Calculated properties

rutile GeO2, interstitial Cu, Δμ_i = 0 for all elements, relative to the elemental phases | HSE06 hybrid DFT (remark: a lower state may be missing; not checked against measurements) | formation energy with Fermi level in mid gap: 2.73 eV | most stable charge with Fermi level in mid gap: 2 e | formation energy with Fermi level at valence band top (charge +2): -1.05 eV | formation energy with Fermi level at valence band top (charge +1): 1.53 eV
m-ZrO2, Ca–Ta complex (Ca_Zr–Ta_Zr), charge 0, spin 1/2, about C1 symmetry, nucleus: Ta with 7 O at 1.85 to 2.27 Å, part of the defect, 4.4 Å from the atom with the most spin | PBEsol on HSE06 geometries (remark: transition-metal guests' couplings missed their lab check; this charge is never the stable one; the isotropic part lacks core polarization) | axial ¹⁸¹Ta hyperfine coupling b (A∥ = a + 2b): -0.10 MHz
amorphous In-Ga-Zn oxide (In:Ga:Zn = 1:4:1), Zn atom (bonded to 5 O at 2.02 to 2.14 Å), defect-free, quenched sample 5 | HSE06 on r2SCAN geometries (remark: such values missed their lab check; a learned potential made the glass) | quadrupole coupling C_Q of ⁶⁷Zn: 17.7 MHz
amorphous Ga-Zn oxide (Ga:Zn = 1:5), O atom (bonded to 2 Ga and 2 Zn; 3.19 Å from the defect) at an O vacancy (charge 0; the missing O was bonded to 1 Ga and 2 Zn; nearest metals Ga at 1.5 Å, Zn at 1.5 Å, Zn at 2.2 Å, Zn at 3.2 Å and Zn at 3.6 Å) | HSE06 on r2SCAN geometries (remark: such values missed their lab check; a learned potential made the glass) | quadrupole coupling C_Q of ¹⁷O: -1.99 MHz
the reaction MoCp2Cl2* → MoCpCl2* + (Cp)* on Mo(110) precovered with 5.7 CH3 per nm², 1.75 nm² cell | harmonic transition-state theory on RPBE//rev-vdW-DF2 (remark: any barrier to entering the layer is left out; no saddle, and the path may rise further; may be too fast, as any rise to the separated fragments isn't counted) | log10 of the reaction probability per collision from the gas (300 °C, if the layer doesn't block it): -17.6
interstitial Al in amorphous GeS2, ground-state site in each structural model, averaged over models | PBEsol on r2SCAN geometries (remark: not checked against measurements; a learned potential made the glass; the guest binds to a flaw of the glass in some cells; charge or spin leaves the guest in some cells; a charge between them is left out, as it didn't stay on the guest; inside a band) | transition level above valence band (+3/+1): -0.50 eV
an O vacancy near the interface of HfSiO4 on Si(001), 7.4 Å into the amorphous HfSiO4 from interface 2, the lower (001) face of Si against HfSiO4, at a site bonded to 1 Hf + 1 Si, Fermi level at the VBM of Si, against O2 molecules | HISS (remark: one site in one model; not converged with the cell's size; a lower structure may be missing; not checked against measurements) | formation energy (charge +2): 5.58 eV
CaSi in Cmcm, interstitial C next to a vacancy of Ca | LAK + defect scattering theory (remark: not checked against measurements; only metastable, as the same atoms are lower as a pair) | residual resistivity in the dilute limit (averaged over directions): 81.0 μΩ cm per at.%
gaseous Ru(allyl)Cl(CO)3, name: (allyl)tricarbonylchlororuthenium | binary-encounter-Bethe (BEB) theory on G0W0 levels//ωB97X-D3(BJ) (remark: not checked against measurements) | peak total electron-impact ionization cross section: 26.2 Å² | electron energy at the peak of the ionization cross section: 79 eV
α-cristobalite SiO2(101) with 4.9 single silanols per nm², etch step (*O)SiCl3 + HCl(g) → *OH + SiCl4(g) (HCl breaking the last Si-O back bond; once the site has reacted with 2 HCl), 1.63 nm² cell | r2SCAN+rVV10 (remark: not checked against measurements) | adsorption energy before reaction (negative if bound): -0.50 eV | reaction energy (from the separated reactants to the separated products): 0.47 eV | reaction energy (from the separated reactants to the adsorbed products, before desorption): 0.09 eV | desorption energy of the gaseous product: 0.38 eV
Co(CO)4* on CoSi2(111) (Si-terminated) with 8.1 H per nm² pre-adsorbed, A = 1.12 nm² | rev-vdW-DF2 (remark: this method missed its lab check on clean surfaces; the layer has a lower arrangement that the search missed) | adsorption energy (negative if bound): -1.91 eV | change in adsorption energy from the clean surface (positive if weaker): -0.02 eV
GaN, Sc–N complex (Sc_Ga–N_i), charge-state-specific ground-state geometry | DD-r2SCAN (remark: not checked against measurements) | relaxation volume (charge 0): 15.7 Å³ | slope of the formation energy with tensile biaxial strain in the (001) plane (charge 0): -400 meV/% | slope of the formation energy with tensile strain under uniaxial stress along [100] (charge 0, minimum over orientations): -171 meV/% | slope of the formation energy with tensile strain under uniaxial stress along [100] (charge 0, maximum over orientations): -64 meV/%
Si, Pt–Na complex (Pt_Si–Na_i), charge 0, spin 1/2, about C1 symmetry, nucleus: Si with 4 Si at 2.35 to 2.50 Å and 1 Na at 2.74 Å, 3.89 Å from the atom with the most spin | DD-PBE0 on HSE06 geometries (remark: the ground state is unsure) | net spin on the atom (in its Voronoi cell): 0.034 electrons
bare Ta(110), ordered monolayer of the phosphonic acid C11H25O4P (R-PO(OH)2 → RPO3H* + ½ H2, R = 11-hydroxyundecyl), 3.72 molecules per nm², 2 per cell | rev-vdW-DF2 (remark: this kind of calculation missed its lab check; such changes were mostly too negative) | change in work function on coating: -2.33 eV
Ga2O3 in the amorphous phase, O atom (bonded to 3 Ga at 1.79 to 1.99 Å) (the lower in coupling of 2 such), quenched, defect-free, sample ID 6 | r2SCAN meta-GGA (remark: such values missed their lab check; a learned potential made the glass) | quadrupole coupling C_Q of ¹⁷O: 4.87 MHz | field-gradient asymmetry η: 0.45
thermal Cu ALD on Cu(111) using Cu(P(CH3)3)Cp followed by (CH3)2NNH2, doses: 10 Pa for 2 s then 100 Pa for 10 s, with 5 s purges | a mean-field microkinetic model on optB88-vdW//rev-vdW-DF2 (worse than guessing on published processes) (remark: this model missed its lab check; the precursor already loosens a ligand as it lands; the model has no sink for the precursor's carbon, so any that stays limits growth; self-limited growth) | net Cu growth per cycle (400 °C): 3.5 atoms/nm²
pristine bixbyite-type In2O3(111), surface In atom (bonded to 5 O, and to Cl of the adsorbate; 0.9 Å below the adsorbate-free surface's top heavy atom) beside intact adsorbed HfCl4, surface coverage 0.56 nm⁻² | PBEsol ΔSCF on r2SCAN+rVV10 geometries (remark: its lab check passed, but had no case like this; partly dissociated, with a bond stretched by over 18%; its calibration, in a metal, may not carry over; at best metastable, as a reacted form is lower) | core-level In 3d5/2 binding energy (from the vacuum level of the adsorbate-free surface, calibrated to one measured line): 449.49 eV
(001)-oriented monoclinic HfO2 after surface hydroxylation (7.6 × 10¹⁴ OH/cm² in bridging sites), surface O atom (bonded to O and 3 Hf; 2.2 Å below the adsorbate-free surface's top heavy atom) beside reacted F2 (split into 2 × F (on Hf)), surface coverage 0.95 nm⁻² | r2SCAN on r2SCAN+rVV10 geometries (remark: other products may be lower) | Bader charge of O (ground state): -0.67 e
single Au adatom at a square-microfacet (A-type) step on the Zr(0001) surface | transition-state theory on PBEsol (remark: the same calculation in r2SCAN+rVV10 missed its lab check on barriers) | rate per path of hopping along the step's foot (25 °C): 290000 s⁻¹ | rate per path of hopping along the step's foot (100 °C): 6.7e+06 s⁻¹ | rate per path of hopping along the step's foot (250 °C): 2.4e+08 s⁻¹ | rate per path of hopping along the step's foot (400 °C): 1.7e+09 s⁻¹
O adsorbed on clean Ir(100), coverage 20.4 nm⁻², removal of one surface atom as IrO3(g), cell area 1.18 nm² | r2SCAN+rVV10 (remark: not checked against measurements; a rebuilt layer, which a real surface needn't reach; an upper bound; r2SCAN+rVV10's magnetism here may be an artefact; this coverage is unstable against its neighbours, or a lower structure was missed) | removal energy (at the easiest site found, with any ligands taken from the surface): 5.45 eV
amorphous InGaZnO4 with 6.9 OH groups per square nanometer, reaction O-H* + Si2Cl6 → O-Si(SiCl3)Cl2* + HCl (first ligand exchange; SiCl3 = trichlorosilyl), surface supercell of 1.16 nm² | transition-state theory on rev-vdW-DF2//r2SCAN+rVV10 (remark: r2SCAN+rVV10 missed its lab check on barriers; a barrierless path may exist; a higher saddle may lie on the way; a lower path may exist; one patch of a glass that a learned potential made) | log10 of the rate of crossing the barrier in s⁻¹ (from the gas at 1 Torr, per free site, 100 °C): 3.9 | log10 of the rate of crossing the barrier in s⁻¹ (from the gas at 1 Torr, per free site, 200 °C): 3.0 | log10 of the rate of crossing the barrier in s⁻¹ (from the gas at 1 Torr, per free site, 300 °C): 2.4 | log10 of the rate of crossing the barrier in s⁻¹ (from the gas at 1 Torr, per free site, 400 °C): 2.0
H_i near the Al2O3/InAs(001) interface with In termination, 2.0 Å into the InAs from interface 2, the lower cation-terminated (001) face of InAs against Al2O3, bonded to 1 As at charge +1, bonded to 1 In at charge -1 | HISS (remark: one site in one model; a metastable level in HSE06; the same calculation in HSE06 missed its lab check) | transition level above valence band of InAs (0/-1): 0.51 eV
Fd-3m Ge_(1−x)Zn_x with x = 0.781% (3.4×10²⁰ substitutional Zn atoms per cm³), periodically repeated neutral dopants, lattice constants fixed at the undoped r2SCAN values, no SOC, L-point conduction band edge | LAK on r2SCAN geometries (remark: the same calculation in HSE06 missed its lab check; the mass is rough, as the band is strongly mixed) | optical effective mass of the holes: 0.319 m_e | unscreened plasma energy: 1.72 eV
Zr at the coincidence boundary between Mo (110) and TiN (001), on the most open Mo position, 1 solute per 0.84 nm², 12:10 surface-cell ratio, 26.2° in-plane rotation, TiN under -1.9% and -4.1% strain | r2SCAN meta-GGA (remark: not checked against measurements; an idealized interface, with no sites tried inside the TiN) | segregation energy from a substitutional site in bulk Mo (negative if bound): -0.72 eV
diffusion of the interstitial H in bulk C54 TiSi2 | RPBE+D4 (remark: the same calculation in r2SCAN missed its lab check) | migration barrier: 0.45 eV
hydrogen-passivated Ge(100)-2×1 surface with one hydrogen atom on each dimer atom, etch step (*Ge)2(*GeH)Ge• + SF4(g) → (*Ge)2(*GeH)GeF + SF3(g) (the dangling bond taking F from SF4), in-plane cell area of 1.28 nm² | rev-vdW-DF2//r2SCAN+rVV10 (remark: r2SCAN+rVV10 missed its lab check on barriers; semilocal DFT tends to lower or remove radicals' barriers) | activation barrier (from the adsorbed state): 0.37 eV | transition-state energy (relative to the separated reactants): -0.09 eV | reverse barrier (from the adsorbed products): 1.22 eV | overall barrier (largest rise from any state to a later one, desorption included): 0.56 eV
rutile SnO2 in P4_2/mnm, tetragonal, Al–Ta complex (Al_Sn–Ta_Sn), charge +1, spin 1/2, about Cs symmetry, nucleus: O with 1 Al at 2.03 Å and 2 Sn at 2.21 to 2.25 Å, with the most spin | HSE06 hybrid DFT | principal ¹⁷O hyperfine value (smallest in size): 74.2 MHz | principal ¹⁷O hyperfine value (middle in size): 75.9 MHz | principal ¹⁷O hyperfine value (largest in size): -311 MHz | core-polarization part of the isotropic ¹⁷O hyperfine coupling: 111 MHz
HfN in Fm-3m, free-standing 0.76 nm diameter [100] nanowire, 18 atoms per repeat, as Hf9N9, 300 K, current along the wire | r2SCAN meta-GGA (remark: not checked against measurements) | ballistic conductance: 6.42 G₀ | ballistic conductance per cross-sectional area: 1.09 ×10¹⁵ S/m² | ratio to the bulk's ballistic conductance per area: 1.02 | ratio to the bulk's conductivity (at the same constant relaxation time): 0.820
polar Pca2₁ phase of ZrO2 with 6.25 cat.% Lu and compensating vacancies on 1.56% of O sites, ε_xx = ε_yy = 0% referred to the polar phase's (001) plane, this phase's own lowest-energy orientation, one SQS realization, Zr30Lu2O63 | HSE06 on r2SCAN+rVV10 geometries (remark: not checked against measurements) | energy relative to the polar Pca21 film: 0.0 meV per formula unit
C2H5 adlayer on the Al/Cu-terminated (101) surface of θ-CuAl2, A = 1.41 nm² | RPBE//rev-vdW-DF2 (remark: not checked against measurements; the surface itself rearranges; may be far too high, as forms that rebuild the surface were set aside) | mean formation energy per adsorbate (8.5 per nm², against CH4(g) and H2(g)): 2.48 eV
tetragonal SrTiO3, Au-for-Ti substitution, charge -2, spin 1/2, about C1 symmetry, nucleus: Sr with 11 O at 2.55 to 2.91 Å, 3.4 Å from the atom with the most spin | r2SCAN on HSE06 geometries (remark: this charge is never the stable one; some of the distortion may be the host's own) | quadrupole coupling eQVzz/h of ⁸⁷Sr: -15.1 MHz | net spin on the atom (in its Voronoi cell): -0.001 electrons
aqueous reaction of HF with Si(OH)3–NHSiH3 (a molecular model of silicon nitride) to cleave the Si–N linkage, 4 additional explicit water molecules, 1 M etchant, associative mechanism | r2SCAN-D4/SMD//B3LYP-D4 (remark: this method missed its lab check; ωB97M-V's Si-N barriers are far below those from measured etch rates) | Gibbs energy barrier at 25 °C (largest rise from the reactants or any minimum reached first): 43.8 kJ/mol | log10 of the Eyring rate per bond in s⁻¹ (25 °C, 1 mol/L of etchant): 5.1